{"formula": "a-Te65As27Ge8", "xc": "HSE06", "remark": "a learned potential made the glass", "calculated band gap E_g excluding band-tail states [eV]": 1.33}
{"formula": "a-Se64.5As24Si11.5", "xc": "HSE06", "remark": "a learned potential made the glass", "calculated band gap E_g excluding band-tail states [eV]": 2.52}
{"formula": "a-Te76As24", "xc": "HSE06", "remark": "a learned potential made the glass", "calculated band gap E_g excluding band-tail states [eV]": 1.18}
{"formula": "a-Se70.1Ge16.5S13.4", "xc": "HSE06", "remark": "a learned potential made the glass", "calculated band gap E_g excluding band-tail states [eV]": 2.47}
{"formula": "amorphous Ge39Se42.1S18.9", "xc": "HSE06", "remark": "a learned potential made the glass", "calculated band gap E_g excluding band-tail states [eV]": 2.23}
{"formula": "a-Se39Ge35As15Te11", "xc": "HSE06", "remark": "a learned potential made the glass", "calculated band gap E_g excluding band-tail states [eV]": 1.80}
{"formula": "amorphous Sb25Si17Ge14Se34.8Te9.2", "xc": "HSE06", "remark": "a learned potential made the glass", "calculated band gap E_g excluding band-tail states [eV]": 1.62}
{"formula": "a-Se34.4S28.1Sb25Ge12.5", "xc": "HSE06", "remark": "a learned potential made the glass", "calculated band gap E_g excluding band-tail states [eV]": 2.44}